Simulation summary

crystal, symmetry, system, method, remark, result
tetragonal Ge3Si2C, "I-4m2, tetragonal", "biaxial ε_∥ = +1%, (001) plane", GFN1-xTB (tight binding), -, volume 20 Å³ per atom
hexagonal SrCuGa, "P63/mmc, hexagonal", -, GGA-PBEsol, -, room-temperature resistivity 21 micro-ohm cm
orthorhombic Nb3CO2, "Amm2, orthorhombic", -, PBEsol+DMFT, -, max. long-lived d moment (PM state) 0.061 Bohr magnetons; largest instantaneous d-electron local moment 1.640 Bohr magnetons; ratio of the quasiparticle effective mass to the band mass 1.101
tetragonal Cd4S2SeTe, "I-42m, tetragonal", -, MACE-MPA-0 (machine-learned potential), -, lowest zone-center optical phonon frequency (negative if imaginary) 41.71 cm^-1
Ni6In2N, Fm-3m, -, r²SCAN, -, total EPC strength λ 0.165; electronic mean free path at T = 300 K 11.17 nm
rhombohedral La2AlGaO6, "R-3, rhombohedral", -, r²SCAN, -, ε_∞ (isotropic average) 4.483; long-wavelength refractive index n_∞ averaged over polarisation directions 2.117; extraordinary minus ordinary refractive index -0.032
rhombohedral CdGa4P4Se, "R3m, rhombohedral", -, PET-OMat-S+D3(BJ) (machine-learned potential), -, K_0 74 GPa
CdPb2S3, Immm, -, MACE-MPA-0 (machine-learned potential), without LO-TO splitting, highest optical phonon frequency at Γ 217 cm^-1